Calculated properties

Calculations on a substitutional iridium impurity at the hafnium site in m-hafnia (overall spin moment 1 μB when the defect charge is 0, 0 μB when it is -1) with DD-r2SCAN (remark: such values missed their lab check) yield a relaxation energy in charge state 0, from the equilibrium geometry of charge state -1 of 0.87 eV, a Huang–Rhys S of the final charge state 0 after a vertical transition at the geometry of charge state -1 of 18, an effective vibrational energy ħΩ of the charge 0 state along the 0/-1 configuration coordinate of 41 meV, a relaxation energy in charge state -1, from the equilibrium geometry of charge state 0 of 0.90 eV, a Huang–Rhys S of the final charge state -1 after a vertical transition at the geometry of charge state 0 of 19 and an effective vibrational energy ħΩ of the charge -1 state along the 0/-1 configuration coordinate of 40 meV. With HISS, we obtain for the complex formed by hydrogen at an interstitial site and an oxygen interstitial in alpha-quartz silicon dioxide (space group No. 154) (M_tot = 1 μ_B at q = 0, M_tot = 0 μ_B at q = -1, metastable state at q = -1) (remark: such values missed their lab check) a relaxation energy in charge state 0, from the equilibrium geometry of charge state -1 of 2.05 eV, a Huang–Rhys S of the final charge state 0 after a vertical transition at the geometry of charge state -1 of 64, an effective vibrational energy ħΩ of the charge 0 state along the 0/-1 configuration coordinate of 28 meV, a relaxation energy in charge state -1, from the equilibrium geometry of charge state 0 of 2.93 eV, a Huang–Rhys S of the final charge state -1 after a vertical transition at the geometry of charge state 0 of 53 and an effective vibrational energy ħΩ of the charge -1 state along the 0/-1 configuration coordinate of 52 meV.